Y2InN3 in I4/mmm by PBEsol -> bulk elastic modulus 168 GPa
Cd$_2$BaCTe in P3m1, No. 156 by PET-MAD-S 1.6 (machine-learned potential) -> bulk elastic modulus 51 GPa
Li2PtP2O7 in Imma by PET-OMat-S (machine-learned potential) -> bulk elastic modulus 35 GPa
Al$_2$NP in P3m1, No. 156 by PBE -> bulk elastic modulus 111 GPa
AlBP$_2$ in P$\bar{6}$m2, No. 187 by PET-OMat-S+D3(BJ) (machine-learned potential) -> bulk elastic modulus 48 GPa
gamma-titanium aluminide by PBE -> bulk elastic modulus 114 GPa; vs experiment: TiAl (γ, P4/mmm): bulk modulus = 111 GPa
MnGeSeTe in R3m, No. 160 by MACE-MPA-0 (machine-learned potential) (remark: not the ground state) -> bulk elastic modulus 43 GPa
magnesium tin nitride in R3m, No. 160 by PBEsol -> bulk elastic modulus 122 GPa
cubic cadmium(II) sulfide in F$\bar{4}$3m, No. 216 by LDA -> bulk elastic modulus 70 GPa; vs experiment: CdS (P63mc): bulk modulus = 64.3 GPa
Pt$_4$WNb$_3$Si$_4$ in Pm, No. 6 by MACE-MPA-0 (machine-learned potential) -> bulk elastic modulus 268 GPa
Ga$_{13}$Ge$_2$ in R$\bar{3}$m, No. 166 by PET-OMAD-S (machine-learned potential) -> bulk elastic modulus 43 GPa
Ni$_2$HfCaC$_2$ in P$\bar{4}$m2, No. 115 by LDA -> bulk elastic modulus 146 GPa
ordered GaAs$_{0.5}$Sb$_{0.5}$ in P$\bar{4}$m2, No. 115, using the In$_2$AsSb cell parameters by MACE-MPA-0 (machine-learned potential) -> bulk elastic modulus 18 GPa
ThAu in Cmcm by PBEsol -> bulk elastic modulus 102 GPa
ordered Cd$_{0.8}$Hg$_{0.2}$Te in Imm2, No. 44 by PET-OMat-S (machine-learned potential) -> bulk elastic modulus 34 GPa
Pb2CGe in P-4m2 by PET-OMat-S (machine-learned potential) -> bulk elastic modulus 53 GPa